At the SevenNet-l3i5 (machine-learned potential) level, In6AlAs6Bi [R3m] (remark: without LO-TO splitting) shows a highest phonon wavenumber at q = 0 (without LO–TO splitting) of 260 cm-1.

At the SevenNet-0 (machine-learned potential) level, CdIn3Ir4Rh4Al4 [P-43m] (remark: without LO-TO splitting) shows a highest phonon wavenumber at q = 0 (without LO–TO splitting) of 278 cm-1.

At the PET-OMat-S (machine-learned potential) level, Cd6S2SeTe3 [C2/m] (remark: without LO-TO splitting) shows a highest phonon wavenumber at q = 0 (without LO–TO splitting) of 169 cm-1.

At the vdW-DF-cx level, Mg6PbO8 [Fm-3m] (remark: without LO-TO splitting) shows a highest phonon wavenumber at q = 0 (without LO–TO splitting) of 565 cm-1.

At the PET-OMAD-S (machine-learned potential) level, Cu2SiS2Te [Imm2] (remark: without LO-TO splitting) shows a highest phonon wavenumber at q = 0 (without LO–TO splitting) of 502 cm-1.

According to PET-OMat-S (machine-learned potential), Sc3Ag3CrSe8 [R-3m] (remark: without LO-TO splitting) has a highest phonon wavenumber at q = 0 (without LO–TO splitting) of 259 cm-1.

According to hybrid DFT (HSE06), MnIrCoSn [F-43m] (remark: without LO-TO splitting) has a highest phonon wavenumber at q = 0 (without LO–TO splitting) of 220 cm-1.

According to PET-OMat-S (machine-learned potential), LuCoC2 [P4/nmm] (remark: without LO-TO splitting) has a highest phonon wavenumber at q = 0 (without LO–TO splitting) of 1166 cm-1.

At the DFT (r2SCAN) level, Ba2PtNiSb2 [P-6m2] (remark: without LO-TO splitting) shows a highest phonon wavenumber at q = 0 (without LO–TO splitting) of 193 cm-1.

According to MACE-MPA-0 (machine-learned potential), Fe2Pd8Ru [C2/m] (remark: without LO-TO splitting) has a highest phonon wavenumber at q = 0 (without LO–TO splitting) of 196 cm-1.

At the PET-OMat-S (machine-learned potential) level, In2AlN2As [P3m1] (remark: without LO-TO splitting) shows a highest phonon wavenumber at q = 0 (without LO–TO splitting) of 716 cm-1.

At the SevenNet-l3i5 (machine-learned potential) level, Cd7S2SeTe4 [R3m] (remark: without LO-TO splitting) shows a highest phonon wavenumber at q = 0 (without LO–TO splitting) of 180 cm-1.

At the PET-OMAD-S (machine-learned potential) level, CdGa4P4Se [R3m] (remark: without LO-TO splitting) shows a highest phonon wavenumber at q = 0 (without LO–TO splitting) of 360 cm-1.

At the PET-OMat-S (machine-learned potential) level, GaBiTe [Pnma] (remark: doubtful: it relaxed to a cell whose proportions differ from the given one's by over 8%; without LO-TO splitting) shows a highest phonon wavenumber at q = 0 (without LO–TO splitting) of 204 cm-1.

At the SevenNet-0 (machine-learned potential) level, IrYF6 [R-3] (remark: without LO-TO splitting) shows a highest phonon wavenumber at q = 0 (without LO–TO splitting) of 563 cm-1.

According to DFT-PBEsol, Cs2UO2I4 [C2/m] (remark: without LO-TO splitting) has a highest phonon wavenumber at q = 0 (without LO–TO splitting) of 897 cm-1.